karrooite (MgTi$_{2}$O$_{5}$) (Cmcm, #63)
functional: an independent-particle absorption spectrum (r2SCAN, shifted to HSE06's gap)
birefringence at a wavelength of 589 nm: 0.100
589 nm refractive index: 2.15
calculated energy of the absorption threshold above the fundamental gap: 0.14 eV
lab value: refractive index 2.23 (at 589 nm, greatest principal value)

aluminum chloride (AlCl3) (C2/m, #12)
functional: HSE06
calculated minimum direct band gap: 6.67 eV

La$_{2}$SnBr$_{2}$ (R$\bar{3}$m, #166)
functional: GW (G0W0 from r2SCAN)
calculated energy band gap: 0.41 eV

HfCu$_{2}$Be$_{3}$ (P6/mmm, #191)
functional: r²SCAN
ΔH$_{f}$: -0.24 eV per atom

CsNa$_{2}$P (Fm$\bar{3}$m, #225)
functional: r2SCAN+rVV10
volumetric mass density: 3.28 g/cm³
energy above the convex hull of competing phases: 106 meV per atom
atomisation energy per atom: 1.97 eV per atom

ZrNb$_{2}$O$_{6}$F$_{2}$ (Cm, #8)
functional: r2SCAN+rVV10
low-frequency dielectric constant: 26.0

Li4Sr3Ge4 (Immm)
functional: r2SCAN+rVV10
magnetization M: 0.00 Bohr magnetons per atom

Na4HgSb2 (R-3m)
functional: r2SCAN+rVV10
low-frequency dielectric constant: 9.6

ThNBr (P4/nmm, #129)
functional: HSE06
calculated energy band gap: 3.58 eV

Li$_{4}$ZnP$_{2}$ (R3m, #160)
functional: a calculation of effective masses (r2SCAN on HSE06's structure, without spin-orbit coupling)
m$_{h}$* along the lightest direction: 0.20 mₑ
m$_{h}$* along the heaviest direction: 0.98 mₑ
splitting between the top two valence bands at the VBM: 0.08 eV
smallest vertical gap to the next band up among states near the conduction band edge: 0.35 eV
minimum VB1–VB2 splitting over states near the VBM: 0.00 eV

ThTi2O6 (C2/c)
functional: r²SCAN
off-diagonal share of the lattice thermal conductivity at room temperature from r2SCAN Boltzmann transport: 14 %
max/min LTC anisotropy at room temperature (DFT-r2SCAN + BTE): 1.76
κ$_{lat}$ along the lowest-conductivity axis (T = 300 K, BTE, r²SCAN): 3.16 W/(m K)
r2SCAN BTE mode-averaged phonon linewidth normalized by frequency at room temperature: 3.0 %
highest principal lattice thermal conductivity (LTC) at room temperature from an r2SCAN phonon BTE calculation: 5.56 W/(m K)
mean free path above which phonons carry half of the heat at room temperature (Boltzmann transport, r²SCAN): 37.6 nm

LaPt$_{2}$Sn$_{2}$ (P4/nmm, #129)
functional: r²SCAN
calculated energy band gap: 0.00 eV